Computed values

silver copper niobium telluride (Ag2CuNbTe4) (No. 111) / r2SCAN+rVV10 / modulus of rigidity: 15 GPa / modulus of elasticity: 37 GPa
Ti3CO2 (No. 70) / r2SCAN / modulus of rigidity: 132 GPa / modulus of elasticity: 333 GPa
strontium ruthenium oxide (Sr2Ru3O10) (No. 2) / r2SCAN / modulus of rigidity: 29 GPa / modulus of elasticity: 77 GPa
Be2Si2As3P (C2) / r2SCAN / modulus of rigidity: 67 GPa / modulus of elasticity: 160 GPa
hafnium copper oxide (Hf3CuO) (No. 63) / r2SCAN / modulus of rigidity: 83 GPa / modulus of elasticity: 214 GPa
Nb3Fe8Al intermetallic (No. 156) / r2SCAN / modulus of rigidity: 97 GPa / modulus of elasticity: 243 GPa
tantalum manganese boride (TaMn2B4) (No. 71) / r2SCAN / modulus of rigidity: 217 GPa / modulus of elasticity: 511 GPa
Cs2SiS3 (C2/m) / r2SCAN / modulus of rigidity: 7 GPa / modulus of elasticity: 19 GPa
NpTi2O6 (C2/m) / r2SCAN+U / modulus of rigidity: 71 GPa / modulus of elasticity: 186 GPa
lanthanum scandium germanide (LaScGe) (No. 139) / r2SCAN / modulus of rigidity: 43 GPa / modulus of elasticity: 106 GPa
Fe13Pt3 intermetallic (No. 221) / r2SCAN / modulus of rigidity: 75 GPa / modulus of elasticity: 200 GPa
thorium niobium carbide (ThNbC2) (No. 166) / r2SCAN / modulus of rigidity: 137 GPa / modulus of elasticity: 336 GPa
KCrS2 (R-3m) / r2SCAN+rVV10 / modulus of rigidity: 41 GPa / modulus of elasticity: 101 GPa
famatinite Cu3SbS4 / r2SCAN / modulus of rigidity: 30 GPa / modulus of elasticity: 80 GPa
O3-sodium chromite (No. 166) / r2SCAN+U / modulus of rigidity: 92 GPa / modulus of elasticity: 225 GPa
double perovskite barium indium niobate / r2SCAN+rVV10 / modulus of rigidity: 90 GPa / modulus of elasticity: 228 GPa